DFT results

Ca2Al2SiGeO8F2 (C2); DFT (PBEsol); bulk modulus B 123 GPa
Cs2K4IBr5 (Cmmm); DFT (PBEsol); bulk modulus B 13 GPa
CdZn5Se4Te2 (P31m); Stillinger-Weber (force field); bulk modulus B 70 GPa
La2PbSnO6 (R3); DFT (PBEsol); bulk modulus B 97 GPa
YNiZnSi2 (I-4m2); MACE-MPA-0 (machine-learned potential); bulk modulus B 116 GPa
K2NaIrH6 (Fm-3m); SevenNet-l3i5 (machine-learned potential); bulk modulus B 35 GPa
Ti4Nb3C3N4 (I4mm); MACE-MPA-0 (machine-learned potential); bulk modulus B 282 GPa
Cd5ZnS5Te (Cm); DFT (PBEsol); bulk modulus B 58 GPa
InAlGaP2As (C2); HSE06 hybrid DFT; bulk modulus B 77 GPa
Sm6O6TeS2 (P-31m); SevenNet-0 (machine-learned potential); bulk modulus B 97 GPa
LiBa2Sr2B3N6 (Fmmm); PET-OMAD-S (machine-learned potential); bulk modulus B 70 GPa
Ge2TeS3 (C2); DFT (PBEsol); bulk modulus B 19 GPa
Sc3NiZn2 (Cmmm); DFT (PBEsol); bulk modulus B 93 GPa
SnAt2 (C2/m); r2SCAN+rVV10; bulk modulus B 16 GPa
Sc2GeTe (P6_3/mmc); MACE-MPA-0 (machine-learned potential); bulk modulus B 66 GPa
AgAu7CuSn2 (Cm); PET-OMat-S (machine-learned potential); bulk modulus B 93 GPa